compound  space group  case  theory  remark  result
Ti2Ni2Al  P4/mbm  -  HSEsol  -  theoretical energy band gap 0.00 eV
HoFe3C2  P6/mmm, no. 191  -  GGA-PBEsol  -  unit-cell parameter a 4.952 angstrom; length of lattice vector c 2.794 angstrom; D_calc 9.977 g cm⁻³; average distance from each atom to its closest neighbor 2.131 angstrom; average distance between C and its 6 nearest neighbours 1.999 angstrom
Ba2SrRuO6  R-3, no. 148  S_O center, on 1 of 18 sublattice sites  MS-PBEl  not the ground state; doubtful: it includes the strain energy of another functional's geometry  substitution energy 2.09 eV
Ga2S3  Cm, no. 8  Zn_Ga center (site 4 of 4), on 1 of 12 sublattice sites  MACE-MPA-0 (machine-learned potential)  -  substitution energy 0.20 eV
ZrAgAl(100) slab  I4mm, no. 107  10.6 Å thick film  EAM (force field)  -  surface energy γ 1.26 J m-2
B6PAs3Sb2  P3m1  Se substituting for As (site 1 of 3), 1 in 12  DFT-LDA  doubtful: it includes the strain energy of another functional's geometry  substitution energy 1.49 eV
Zr2TiIr2In3(010) slab  Amm2, no. 38  12.9 Å thick film  HISS  -  work function φ 3.98 eV
CsTlZn2Sb2(11-20) slab  P-3m1, no. 164  4.5 Å thick film  r²SCAN  -  conduction band minimum below the vacuum level 2.81 eV
AgIn2AsTe2  I-4m2, no. 119  -  r²SCAN  -  bulk modulus B 46 GPa
ZrTaNi2Ge4  P4mm  -  HISS  doubtful: a missing or small moment may come from starting with too little spin, or none  mean density of states in a window of roughly ±0.4 eV centred on EF 0.466 states/eV per atom
K2NbCl2Br4  C2/m, no. 12  -  DFT-LDA  doubtful: it includes the strain energy of another functional's geometry  formation energy -1.62 eV per atom
YInI6  -  2D slab  HSE12s  -  conduction band minimum below the vacuum level 4.50 eV
SrAuSbTe3(010) slab  P2_1/m, no. 11  4.4 Å thick film  GGA-PBEsol  -  IP 4.59 eV
LaRh2P2  Fmmm, no. 69  Te_P center (4-fold site), on 1 of 12 sublattice sites  GGA-PBEsol  -  mean density of states in a window of roughly ±0.4 eV centred on EF 0.427 states/eV per atom
Sr2FeNiO6  Fm-3m, no. 225  Mn_Fe center, on 1 of 4 sublattice sites  HSE  -  mean density of states in a window of roughly ±0.4 eV centred on EF 0.187 states/eV per atom; largest atomic spin magnetic moment 3.320 Bohr magnetons
Ca2MnI6  -  Br_I center in a sheet, on 1 of 24 sublattice sites  GGA-PBEsol  -  substitution energy -0.50 eV
BaAuIn3  I4mm  neutral Ba-on-In antisite (4-fold site), 25-atom cell, from the pure elements  GGA-PBEsol  -  defect formation energy 0.56 eV
SrTcO3  Imma  neutral O vacancy (5-fold site), 30-atom cell  GGA-PBEsol  -  mean density of states in a window of roughly ±0.4 eV centred on EF 0.485 states/eV per atom
BaSr2Zn4  Immm  (100) surface, 4.4 Å film  r²SCAN  -  work function φ 2.53 eV
MgCd2Hg2Se5(100) slab  I-4m2, no. 119  8.6 Å thick film  WC  -  conduction band minimum below the vacuum level 4.52 eV
Sc4Sb3AsO12  R3m, no. 160  -  GGA-PBEsol  -  me* 0.69 mₑ
Ba3Ir4Ge4  I-42m, no. 121  Co_Ir center, on 1 of 12 sublattice sites  GGA-PBEsol  -  mean density of states in a window of roughly ±0.4 eV centred on EF 0.544 states/eV per atom
Cs2RbScF6(110) slab  Fm-3m, no. 225  9.9 Å thick film  GGA-PBEsol  -  theoretical minimum vertical band gap 5.566 eV
B2NP  P-4m2, no. 115  P_N⁰ center, 64-atom supercell, referenced to the pure elements  DFT-LDA  doubtful: it includes the strain energy of another functional's geometry  defect formation energy 1.70 eV
SrMg2Rh  R3m  -  PET-MAD-S 1.6 (machine-learned potential)  -  bulk modulus B 39 GPa
La2AsBi  R-3m, no. 166  S_Bi center, on 1 of 7 sublattice sites  HSE  -  substitution energy -2.17 eV
WCr(110) slab  Pm-3m, no. 221  4.2 Å thick film  GGA-PBEsol  -  mean density of states in a window of roughly ±0.2 eV centred on EF 1.240 states/eV per atom
Zr3Ti2C4N  Imm2, no. 44  -  r²SCAN  -  volume per atom 11.8 Å^3/atom
MgPbSSe  P2/m, no. 10  Te_Se center, on 1 of 8 sublattice sites  r²SCAN  -  unit-cell parameter a 7.008 angstrom; lattice constant b 4.037 angstrom; length of lattice vector c 7.166 angstrom; mean dopant-site bond length (CN = 6) 2.996 angstrom; relative change in mean atomic volume 1.822 %
InBi  P-6m2, no. 187  Sn_In center, on 1 of 18 sublattice sites  GGA-PBEsol  doubtful  substitution energy -0.02 eV
Zr5S4  I4/m, no. 87  -  r²SCAN  -  D_calc 5.243 g cm⁻³; average distance from each atom to its closest neighbor 2.652 angstrom; unit-cell parameter a 10.20 angstrom; length of lattice vector c 3.557 angstrom; average distance between S and its 6 nearest neighbours 2.678 angstrom
AuAlS2  P2/c, no. 13  V_S⁰ center, 32-site supercell  DD-PBE0  -  theoretical largest eigenvalue gap in the neighborhood of the Fermi level 1.884 eV; theoretical gap between the highest occupied and lowest unoccupied levels 1.884 eV